Crystal; Symmetry; Case; Theory; Remark; Result
Li2ZnSiS4; I-4; -; r2SCAN+D4; -; average volume per atom 19.1 Å³/atom
NbCoB2; Pnma; -; HISS; -; density of electronic states g(E) within roughly 0.4 eV on either side of the Fermi level 0.286 states/eV per atom
TiV3(001) surface; Cmcm; 4.2 Å film; HSE06; -; computed Eg 0.00 eV
Nb2Au; P4/nmm; -; GGA-PBEsol; -; heat of formation -0.13 eV per atom
Sr3MgCu3; P21/m; V_Cu[0] defect (9-fold site), 28-atom cell; SG4; -; density of electronic states g(E) within roughly 0.4 eV on either side of the Fermi level 0.622 states/eV per atom
Cd2Sn2PSb3; C2; V_P[0] defect, 32-atom cell, from the pure elements; HSE06; doubtful: it includes the strain energy of another functional's geometry; formation energy E_f 1.70 eV
YPtAs; P63/mmc; Ca_Y defect (site 2 of 2), 25% Ca; LDA; -; density of electronic states g(E) within roughly 0.4 eV on either side of the Fermi level 0.337 states/eV per atom
Mg8Pd2Sn3; Cmmm; -; HSE06; doubtful: it includes the strain energy of another functional's geometry; heat of formation -0.33 eV per atom
Sr2FeAuO6; R-3; -; GGA-PBEsol; not the ground state; net magnetic moment μ 0.36 μ_B/atom
L12 AuCu3; Pm-3m; Ti_Au defect, 1 in 8; GGA-PBEsol; doubtful; substitutional energy 0.13 eV
Bi3InSe6(010) surface; P21/m; 4.1 Å film; LDA; -; EA 4.53 eV
1T-TiTe2; P-3m1; Zr substituting for Ti, 1 in 9; rVV10; -; substitutional energy -0.46 eV
AgCu2TiS4; I-42m; P_S defect, 1 in 16; r²SCAN; -; substitutional energy 1.49 eV
barium iodide; P31m; Se_I defect (4-fold site), 1 in 18; TPSS; -; "computed largest energy gap near the Fermi level 2.125 eV; computed E_gap (HOMO-LUMO) 0.825 eV"
SrAu2ZnGa(100) surface; I-4m2; 12.9 Å film; HSE06; -; E_vac − EF 3.56 eV
Ag3Cu4; I4/mmm; (100) surface, 4.2 Å film; MACE-MPA-0 (machine-learned potential); -; surface energy γ 1.12 J/m²
Mn3Sn2(10-11) surface; R-3m; 4.5 Å film; PBEsol+SOC; "not the ground state; doubtful"; surface energy γ 1.47 J/m²
NbNiGe(100) surface; Pnma; 9.4 Å film; optB86b-vdW; doubtful: it includes the strain energy of another functional's geometry; surface energy γ 2.80 J/m²
TaWAu; -; (100) film, about 8 Å thick, with Pt for the outermost Au; GGA-PBEsol; -; density of electronic states g(E) within roughly 0.2 eV on either side of the Fermi level 0.720 states/eV per atom
Nb2Ru; I4/mmm; -; HISS; -; density of electronic states g(E) within roughly 0.4 eV on either side of the Fermi level 0.537 states/eV per atom
TaSi2C3(010) surface; Cmc21; 8.5 Å film; r²SCAN; -; density of electronic states g(E) within roughly 0.2 eV on either side of the Fermi level 0.409 states/eV per atom
CdSn2O2Br2; C2/m; sheet, 3 layers; r2SCAN+rVV10; -; cleavage energy Ecl 0.30 J/m²
Ba2ScSnO6; P4/mmm; -; HSE06; -; computed Eg 0.00 eV
ZnBi2F8; C2/m; -; PET-MAD-S 1.6 (machine-learned potential); -; average volume per atom 14.4 Å³/atom
TiCo; -; (001) film, about 8 Å thick, with Ni for the outermost Co; GGA-PBEsol; -; "nearest-neighbor distance averaged over all atoms 2.422 Å; z_max − z_min of the atomic positions 6.207 Å; nearest-neighbour separation between a substitutional atom and the host film 2.397 Å"
MgLaAu2Zn2; P-3m1; -; AM05; doubtful: it includes the strain energy of another functional's geometry; heat of formation -0.49 eV per atom
Mg3Bi2; R-3c; (0001) surface, 17.2 Å film; r²SCAN; -; computed direct band gap 0.635 eV
AcSbOSe2; P4/nmm; sheet, 1 layer; rVV10; -; cleavage energy Ecl 0.59 J/m²
ZrTi3Te8; -; sheet; HSE06; doubtful; EA 4.73 eV
magnesium aluminate spinel; Fd-3m; Cu_Mg defect, 1 in 8; GGA-PBEsol; -; substitutional energy 5.29 eV
LaZn2As2; -; (10-11) film, about 10 Å thick (on the ordered crystal's own axes), with Ga for the outermost Zn; GGA-PBEsol; -; "nearest-neighbor distance averaged over all atoms 2.645 Å; z_max − z_min of the atomic positions 9.316 Å; nearest-neighbour separation between a substitutional atom and the host film 2.754 Å"
Pb2SnSeTe2; P3m1; -; PET-MAD-S 1.6 (machine-learned potential); -; "elastic constant C44 35.05 GPa; VRH Poisson's ratio 0.285; longitudinal wave velocity of the polycrystalline aggregate 3.069 km/s; polycrystalline shear wave velocity 1.684 km/s; Debye temperature from elastic constants 175.1 K"